DFT results

According to HSE, LaPd2Bi (space group P63/mmc) has a theoretical band gap of 0.00 eV.
According to HSE, Ba2RhO4 (space group I4/mmm) has a theoretical band gap of 0.00 eV.
According to HSE, C21H15NS (space group P-1) has a theoretical band gap of 2.89 eV.
At the HSE level, Nb2O8Pu (space group #12) shows a theoretical band gap of 3.21 eV.
At the r²SCAN level, La3Pd6Sn5 (space group #59) shows a theoretical band gap of 0.00 eV.
According to HSE, Cl8CsRb2W (space group #2) has a theoretical band gap of 1.34 eV.
At the HSE level, C6H9N3O2 (space group P21) shows a theoretical band gap of 5.62 eV.
According to r2SCAN+rVV10, BiCaZn (space group #12) has a theoretical band gap of 0.00 eV.
At the r2SCAN+rVV10 level, AsCsSe3 (space group #4) shows a theoretical band gap of 1.58 eV.
According to r²SCAN, INaO3 (space group #173) has a theoretical band gap of 4.50 eV.
According to r2SCAN+rVV10, Cl6Hg3PaS2 (space group #12) has a theoretical band gap of 0.00 eV.
According to HSE, LaO7Ti3 (space group #11) has a theoretical band gap of 1.31 eV.
At the r²SCAN level, BaMg3Ir (space group Pm-3m) shows a theoretical band gap of 0.00 eV.
At the r²SCAN level, B2BaS4 (space group #66) shows a theoretical band gap of 2.61 eV.
At the HSE level, ClI5Rb2U (space group #107) shows a theoretical band gap of 2.61 eV.
According to HSE, C12H8CdN10S2 (space group #41) has a theoretical band gap of 3.25 eV.
At the HSE level, Ba4O12PtRe2 (space group #12) shows a theoretical band gap of 1.82 eV.
According to HSE, C4H4CoN2O6V2 (space group #15) has a theoretical band gap of 2.98 eV.
According to HSE, CaCl6CrTl (space group #163) has a theoretical band gap of 3.10 eV.
At the r²SCAN level, BaMg2Ni (space group Cmcm) shows a theoretical band gap of 0.00 eV.
According to r2SCAN+rVV10, GaLa4S2Se (space group #10) has a theoretical band gap of 0.00 eV.
At the r2SCAN+rVV10 level, InSb2Te (space group #123) shows a theoretical band gap of 0.00 eV.
At the r2SCAN+rVV10 level, ClNpO (space group #166) shows a theoretical band gap of 1.04 eV.
According to r²SCAN, LaO3Pt (space group #12) has a theoretical band gap of 1.19 eV.
At the HSE level, C5H7N11O6 (space group P-1) shows a theoretical band gap of 2.94 eV.
At the HSE level, CrF6In2Zn (space group #139) shows a theoretical band gap of 2.60 eV.
At the r²SCAN level, CoGa8Tb2 (space group #123) (remark: 4f levels left out) shows a theoretical band gap of 0.00 eV.
At the HSE level, C16H12N4S2 (space group #2) shows a theoretical band gap of 2.70 eV.
According to HSE, C26H22O10 (space group #2) has a theoretical band gap of 3.74 eV.
According to HSE, Ge2In6Pt (space group #189) has a theoretical band gap of 0.00 eV.
At the r²SCAN level, CuPd3Sb8 (space group #148) shows a theoretical band gap of 0.00 eV.
According to HSE, CrF2Hg2 (space group #127) has a theoretical band gap of 0.00 eV.